## a-SiO2 surface, OH coverage 4.1 nm⁻², etch step (*O)3Si(OH) + HI(g) → (*O)3SiI + H2O(g) (HI replacing OH), at one SiO₄ unit with initial-state Si–O distances of 1.59, 1.61, 1.64 and 1.65 Å, lateral cell area 1.45 nm²
ωB97M-V//r2SCAN+rVV10 with a CCSD(T) cluster correction results
remark: r2SCAN+rVV10 missed its lab check on barriers; a lower path may exist; one patch of a glass that a learned potential made; one site of one small amorphous model; the surface is metastable, as it has a lower form
activation barrier relative to the adsorbed state: 1.64 eV
ΔETS (relative to the separated reactants): 1.38 eV
reverse activation barrier relative to the adsorbed products: 1.21 eV

## Cl-terminated Si(001)-(2×1) with rebonded SB steps, reaction Si2H6(g) + Cl* → SiH3* + SiH3Cl(g) (exchange with a surface group; the two bonds swap partners) at a surface Si atom that is rebonded to a step, periodic surface cell, 4.73 nm²
r2SCAN+rVV10 results
remark: not checked against measurements
activation barrier relative to the adsorbed state: 2.30 eV
energy of the transition state above the separated reactants: 1.99 eV